Calculated properties

crystal	symmetry	case	theory	result
Rh2Ni2Mg3In	Fmmm	-3% biaxial strain in the (100) plane	PBEsol	lowest optical phonon at the zone centre (negative if imaginary) 39.67 cm⁻¹
Nb2CuSi2	Immm	-	PBEsol	lowest optical phonon at the zone centre (negative if imaginary) 132.2 cm⁻¹; electron-phonon coupling constant λ 0.354; electrons' mean free path at 300 K 6.280 nm
tetragonal strontium thioaluminate (SrAl₂S₄)	I422, #97	(110) plane strained biaxially by -1.6%	HSE06	lowest optical phonon at the zone centre (negative if imaginary) 61.48 cm⁻¹
cubic Pt₃Cd	Pm-3m, #221	-	vdW-DF2	lowest optical phonon at the zone centre (negative if imaginary) 91.11 cm⁻¹
trigonal CaSr₅As₄	P-3m1, #164	-	PET-MAD-S 1.6 (machine-learned potential)	lowest optical phonon at the zone centre (negative if imaginary) 51.99 cm⁻¹
rhombohedral Sc₂GeSe	R-3m, #166	sheared by +3.38% between the [0001] and [1-100] axes	SevenNet-l3i5 (machine-learned potential)	lowest optical phonon at the zone centre (negative if imaginary) 103.3 cm⁻¹
Ti5Cr	P-1	-	SevenNet-l3i5 (machine-learned potential)	lowest optical phonon at the zone centre (negative if imaginary) 83.84 cm⁻¹
θ-tantalum nitride	-	(10-10) plane strained biaxially by -0.75%	HSE06	lowest optical phonon at the zone centre (negative if imaginary) 549.2 cm⁻¹